sodium iron double molybdate in C2/c
functional: PBE+U
total magnetic moment per atom: 0.42 Bohr magnetons per atom

Ni3Fe in I4/mmm, +1.5% uniaxial strain along [110]
functional: PBE
total magnetic moment per atom: 1.15 Bohr magnetons per atom
experiment: unstrained Fe0.25Ni0.75 (Pm-3m): saturation moment per atom 1.22 μB (single crystal, 300 K, atomically ordered, volume magnetization)

NiMn2S4 in Fd-3m
functional: PBEsol
total magnetic moment per atom: 0.66 Bohr magnetons per atom

AgCu2Co in P-6m2, on the lattice of AgCu2Al
functional: r2SCAN
total magnetic moment per atom: 0.49 Bohr magnetons per atom